Calculated properties

## aluminum nitride, complex of Li on the Al site and Y on the Al site, charge -1, spin 1/2, about Cs symmetry, nucleus: Al with 4 N at 1.84 to 1.91 Å, 4.67 Å from the atom with the most spin, mean of 2 alike
DD-PBE0 on HSE06 geometries results
quadrupole coupling eQVzz/h of ²⁷Al: -3.83 MHz
net spin on the atom (in its Voronoi cell): 0.003 electrons

## alpha-Al2O3 (R-3c), F on O's site next to Mg on Al's site, charge +1, spin 1/2, about C1 symmetry, nucleus: Al with 6 O at 1.83 to 1.98 Å, 1.88 Å from the atom with the most spin
PBEsol on HSE06 geometries results
remark: HSE06, which gave the structure, may spread the hole too far
quadrupole coupling eQVzz/h of ²⁷Al: -2.24 MHz
net spin on the atom (in its Voronoi cell): -0.004 electrons